* germanium monoxide (GeO) in Pmn2_1: r²SCAN+rVV10 electron mass within layers 0.40 m_e, electron density of states mass 1.2 m_e, effective density of conduction states at 300 K 3.4e+19 per cm³, distance to the next conduction band 0.00 eV, hole mass 0.48 m_e, hole mass within layers 0.44 m_e
* LiC5H3O4N2·H2O in P1: r²SCAN+rVV10 electron mass within layers 2.6 m_e, electron density of states mass 5.8 m_e, effective density of conduction states at 300 K 3.5e+20 per cm³, distance to the next conduction band 1.84 eV, hole mass 7.9 m_e, hole mass within layers 7.8 m_e
* Cd(NH3)2B6O10N2H6 in Fdd2: r²SCAN+rVV10 electron mass within layers 0.57 m_e, electron density of states mass 0.56 m_e, effective density of conduction states at 300 K 1.1e+19 per cm³, distance to the next conduction band 0.92 eV, hole mass 4.1 m_e, hole mass within layers 4.1 m_e
* Cd3In2F8 in C2/m: r²SCAN+rVV10 electron mass within layers 0.97 m_e, electron density of states mass 0.74 m_e, effective density of conduction states at 300 K 1.6e+19 per cm³, distance to the next conduction band 1.79 eV, hole mass 2.0 m_e, hole mass within layers 2.0 m_e
* PdAuF6 in P-1: DFT-r2SCAN electron mass within layers 2.5 m_e, electron density of states mass 6.3 m_e, effective density of conduction states at 300 K 4e+20 per cm³, distance to the next conduction band of its spin 0.85 eV, hole mass 1.9 m_e, hole mass within layers 1.2 m_e
* GaSF in Pmn2_1: r²SCAN+rVV10 electron mass within layers 0.34 m_e, electron density of states mass 0.43 m_e, effective density of conduction states at 300 K 7e+18 per cm³, distance to the next conduction band 0.50 eV, hole mass 1.7 m_e, hole mass within layers 4.6 m_e
* Mg5MnCl12 in C2/m: r²SCAN+U+rVV10 electron mass within layers 3.6 m_e, electron density of states mass 8.0 m_e, effective density of conduction states at 300 K 5.7e+20 per cm³, distance to the next conduction band of its spin 0.01 eV, distance to the conduction bottom of the other spin 0.66 eV, hole mass 17 m_e
* Sb2O2(SO4) in P21212: r²SCAN+rVV10 electron mass within layers 0.90 m_e, electron density of states mass 2.8 m_e, effective density of conduction states at 300 K 1.2e+20 per cm³, distance to the next conduction band 0.07 eV, hole mass 2.4 m_e, hole mass within layers 1.9 m_e
* CuScGeSe3 in Cmcm: DFT-r2SCAN electron mass within layers 0.60 m_e, electron density of states mass 0.74 m_e, effective density of conduction states at 300 K 1.6e+19 per cm³, distance to the next conduction band 0.68 eV, hole mass 0.72 m_e, hole mass within layers 0.48 m_e
* AgMgCl4 in P2_1/c: r²SCAN+rVV10 electron mass within layers 9.6 m_e, electron density of states mass 10 m_e, effective density of conduction states at 300 K 8.2e+20 per cm³, distance to the next conduction band of its spin 0.00 eV, hole mass 4.1 m_e, hole mass within layers 3.0 m_e
* C8H8NO9Pr in P-1: r²SCAN+rVV10 electron mass within layers 8.2 m_e, electron density of states mass 4.8 m_e, effective density of conduction states at 300 K 2.7e+20 per cm³, distance to the next conduction band 0.37 eV, hole mass 13 m_e, hole mass within layers 21 m_e
* MnHfF6 in C2/m: r²SCAN+U+rVV10 electron mass within layers 0.62 m_e, electron density of states mass 0.42 m_e, effective density of conduction states at 300 K 6.8e+18 per cm³, distance to the next conduction band of its spin 0.97 eV, distance to the conduction bottom of the other spin 0.30 eV, hole mass 2.2 m_e
* Hg3(SO4)2(OH)2·H2O in C2/c: r²SCAN+rVV10 electron mass within layers 0.49 m_e, electron density of states mass 0.52 m_e, effective density of conduction states at 300 K 9.3e+18 per cm³, distance to the next conduction band 0.50 eV, hole mass 4.6 m_e, hole mass within layers 3.9 m_e
* C6H14Cl2Na2O9S2 in C2/c: r²SCAN+rVV10 electron mass within layers 1.1 m_e, electron density of states mass 2.4 m_e, effective density of conduction states at 300 K 9.6e+19 per cm³, distance to the next conduction band 0.56 eV, hole mass 40 m_e, hole mass within layers 29 m_e
* Bi14O16(SO2)(SO4)4 in C2: DFT-r2SCAN electron mass within layers 0.88 m_e, electron density of states mass 1.4 m_e, effective density of conduction states at 300 K 3.9e+19 per cm³, distance to the next conduction band 0.11 eV, hole mass 21 m_e, hole mass within layers 15 m_e
* AcI2Cl in Cmcm: r²SCAN+rVV10 electron mass within layers 1.1 m_e, electron density of states mass 1.1 m_e, effective density of conduction states at 300 K 2.9e+19 per cm³, distance to the next conduction band 0.16 eV, hole mass 2.1 m_e, hole mass within layers 2.1 m_e
* RbH2SBr in Pmma: r²SCAN+rVV10 electron mass within layers 0.48 m_e, electron density of states mass 0.46 m_e, effective density of conduction states at 300 K 7.8e+18 per cm³, distance to the next conduction band 0.99 eV, hole mass 1.8 m_e, hole mass within layers 2.6 m_e
* YSeCl in Pmmn: r²SCAN+rVV10 electron mass within layers 1.1 m_e, electron density of states mass 2.9 m_e, effective density of conduction states at 300 K 1.3e+20 per cm³, distance to the next conduction band 0.00 eV, hole mass 0.76 m_e, hole mass within layers 0.51 m_e
* MnSbS2Cl in C2/m: DFT-r2SCAN electron mass within layers 0.37 m_e, electron density of states mass 1.0 m_e, effective density of conduction states at 300 K 2.6e+19 per cm³, distance to the next conduction band of its spin 0.29 eV, hole mass 0.84 m_e, hole mass within layers 1.2 m_e
* AgB2AsO6 in C2/c: r²SCAN+rVV10 electron mass within layers 0.65 m_e, electron density of states mass 0.68 m_e, effective density of conduction states at 300 K 1.4e+19 per cm³, distance to the next conduction band 2.41 eV, hole mass 10 m_e, hole mass within layers 7.0 m_e
* CoPdBr4 in C2/c: r²SCAN+U+rVV10 electron mass within layers 1.2 m_e, electron density of states mass 2.8 m_e, effective density of conduction states at 300 K 1.1e+20 per cm³, distance to the next conduction band of its spin 0.03 eV, hole mass 3.8 m_e, hole mass within layers 2.8 m_e
* SnNTe in P2_1/c: r²SCAN+rVV10 electron mass within layers 0.12 m_e, electron density of states mass 2.8 m_e, effective density of conduction states at 300 K 1.2e+20 per cm³, distance to the next conduction band 0.00 eV, hole mass 0.090 m_e, hole mass within layers 0.060 m_e
* MgCdBr4 in C2/m: r²SCAN+rVV10 electron mass within layers 0.31 m_e, electron density of states mass 0.35 m_e, effective density of conduction states at 300 K 5.2e+18 per cm³, distance to the next conduction band 1.68 eV, hole mass 1.6 m_e, hole mass within layers 1.2 m_e
* HgTiCl3 in P-1: r²SCAN+U+rVV10 electron mass within layers 10 m_e, electron density of states mass 11 m_e, effective density of conduction states at 300 K 8.9e+20 per cm³, distance to the next conduction band of its spin 0.00 eV, hole mass 0.60 m_e, hole mass within layers 0.40 m_e